r2SCAN meta-GGA gives a chemically disordered alloy of Ga0.733Ru0.267P (F-43m) a formation energy of -0.36 eV per atom.
r²SCAN+rVV10 gives the (110) face of La3SrTe4 (Cmmm) (terminated by a half layer of SrLa over 2 Te) a tensile surface stress averaged over directions of 0.2 N/m.
r²SCAN with HSE06 band edges predicts that a Te vacancy in GeO6Te2 (P21/c) (in the growth that favours it most) has a formation energy with Fermi level in mid gap of 4.85 eV.
r2SCAN meta-GGA predicts that a random alloy of MnAl0.5Mg0.5Ge (P4/nmm) has a mean sizes of spin moments in atomic spheres (Mn) of 3.43 μB.
r²SCAN with HSE06 band edges gives substitutional Na on the Ba site in BaF7P (P-1) (remark: further charges may be stable) a unpaired electrons (charge 0) of 1 and a unpaired electrons (charge -1) of 0.00.
r²SCAN+rVV10 gives a self-trapped electron polaron in orthorhombic germanium monoselenide (remark: no self-trapped carrier was found) a trapping energy of 0.00 eV.
r²SCAN+rVV10 with HSE06 band edges gives Ge on the Zn site in kesterite Cu2GeTe4Zn (remark: further charges may be stable) a zero phonon line (electron capture at charge +2) of 0.29 eV, a relaxation energy (electron capture at charge +2) of 0.11 eV, a mean phonon energy (electron capture at charge +2) of 16 meV, a lower bound on the Huang Rhys factor (electron capture at charge +2) of 7.0, a classical barrier to nonradiative capture (electron capture at charge +2) of 0.07 eV and an emission peak if radiative (electron capture at charge +2) of 0.18 eV.
r²SCAN+rVV10 with HSE06 band edges predicts that substitutional Sc on the Zr site in zirconium(IV) sulfide (P63mc) (in the growth that favours it most) (remark: further charges may be stable) has a formation energy with Fermi level in mid gap of 0.58 eV.
r2SCAN meta-GGA gives the Lu-vacancy pair (Lu(Hf)–V(O)) in m-hafnia a lowest energy found relative to the nearest pair (charge +1, 4.87 Å apart) of 0.43 eV and a lowest energy found relative to the nearest pair (charge +1, 4.98 Å apart) of 0.42 eV.
r2SCAN meta-GGA gives the (001) face of CrKP2S7 (C2) (terminated by a half layer of K over S, from the bulk band edges) an ionization energy of 5.18 eV.
r²SCAN with HSE06 band edges predicts that a Pt vacancy in lithium hexahydridoplatinate(IV) (Fm-3m) (in equilibrium with the phases into which the crystal would decompose) has a formation energy with Fermi level at valence band top (charge +2) of -4.36 eV, a formation energy with Fermi level at valence band top (charge +1) of -0.62 eV, a formation energy with Fermi level at valence band top (charge 0) of 2.67 eV, a formation energy with Fermi level at valence band top (charge -1) of 7.32 eV and a formation energy with Fermi level at valence band top (charge -2) of 11.21 eV.
r²SCAN+U+rVV10 predicts that MnRe2O8 (C2/m) has a layer electron affinity of 4.68 eV, a layer thickness between outermost nuclei of 6.72 Å, a layer spacing in the crystal of 5.39 Å and a shortest contact between layers of 2.86 Å.